Q: What does ωB97X-D3(BJ) give for the reactant complex of the gas-phase ligand exchange TaCp(CO)4 + Al(CH3)3 → Ta(CH3)(CO)4 + Al(CH3)2Cp (singlet)?
A: The Al–C distance (bond formed in the reaction) is 4.53 Å and the MBO(Al–C) for the bond formed during the reaction is 0.00.

Q: What does ωB97X-D3(BJ) give for the product complex of the gas-phase ligand exchange Co(CH2CHCH2)(CO)3 + Al(C2H5)3 → Co(C2H5)(CO)3 + Al(CH2CHCH2)(C2H5)2 (singlet)?
A: The Al–C distance (bond formed in the reaction) is 2.27 Å and the MBO(Al–C) for the bond formed during the reaction is 0.92.

Task: estimate the ωB97X-D3(BJ) result for the product complex of the gas-phase ligand exchange Ni(CH2CHCH2)Cp + Al(N(CH3)2)3 → Ni(N(CH3)2)Cp + Al(CH2CHCH2)(N(CH3)2)2 (singlet).
Answer: Al–C distance (bond formed in the reaction) 1.98 Å and MBO(Al–C) for the bond formed during the reaction 1.12

Task: estimate the ωB97X-D3(BJ) result for an intermediate of the gas-phase ligand exchange MgCp2 + AlH3 → MgHCp + AlH2Cp (singlet, with both the old and the new bonds).
Answer: Al–C distance (bond formed in the reaction) 2.13 Å and MBO(Al–C) for the bond formed during the reaction 0.68

Task: estimate the ωB97X-D3(BJ) result for an intermediate of the gas-phase ligand exchange Rh(EtCp)(chd) + AlCl3 → Rh(chd)Cl + Al(EtCp)Cl2 (singlet, with both the old and the new bonds; chd: 1,3-cyclohexadiene).
Answer: Al–C distance (bond formed in the reaction) 2.00 Å and MBO(Al–C) for the bond formed during the reaction 1.00

Task: estimate the ωB97X-D3(BJ) result for an intermediate of the gas-phase ligand exchange AlH(CH3)2 + Al(N(CH3)2)3 → AlH(N(CH3)2)(CH3) + Al(N(CH3)2)2(CH3) (singlet, with both the old and the new bonds).
Answer: Al–C distance (bond formed in the reaction) 2.12 Å and MBO(Al–C) for the bond formed during the reaction 0.69